Simulation summary

monoclinic Li<sub>5</sub>AlTe<sub>4</sub> (P2<sub>1</sub>/m), interstitial H atom (H<sub>i</sub>) | r2SCAN meta-GGA | E<sub>bind</sub> (single H interstitial) -1.78 eV | volume change on inserting one H atom 4.0 Å³ | net cell magnetic moment change ΔM for one added H atom 0.00 μB
tetragonal MnFeCo<sub>2</sub> (P4/mmm), interstitial H atom (H<sub>i</sub>) | r2SCAN meta-GGA | E<sub>bind</sub> (single H interstitial) -0.05 eV | volume change on inserting one H atom 3.9 Å³ | net cell magnetic moment change ΔM for one added H atom 0.69 μB | drop in the cell's total magnetization with one H atom added -0.69 μB
cubic Mn<sub>3</sub>Co<sub>20</sub>B<sub>6</sub> (Fm-3m), interstitial H atom (H<sub>i</sub>) | r2SCAN meta-GGA (remark: in a cell of 29 atoms) | E<sub>bind</sub> (single H interstitial) -0.19 eV | volume change on inserting one H atom 1.5 Å³
cubic Y<sub>7</sub>Ni<sub>22</sub> (Fm-3m), interstitial H atom (H<sub>i</sub>) | r2SCAN meta-GGA | E<sub>bind</sub> (single H interstitial) 1.07 eV | volume change on inserting one H atom -1.5 Å³ | net cell magnetic moment change ΔM for one added H atom -0.16 μB